First-principles data

HSE06 on r2SCAN geometries gives an O atom (bonded to 3 In and 1 Zn; 3.93 Å from the defect) at interstitial H (charge -1; as H on metal; nearest metals In at 1.8 Å, In at 1.9 Å, Zn at 2.9 Å, Zn at 3.0 Å and Zn at 3.2 Å) in non-crystalline In-Zn oxide of metal composition In:Zn = 1:1 (remark: such values missed their lab check; a learned potential made the glass; usually not the lowest form at this charge) a ¹⁷O quadrupole coupling C_Q (eQV_zz/h) of 1.52 MHz.